When Sn2Co3Nb2 in #115 is calculated with DFT-r2SCAN, the formation energy per atom is -0.14 eV per atom. We ran DFT-r2SCAN on LuTiTaB6 in P-6m2 and found that its formation energy per atom is -0.92 eV per atom.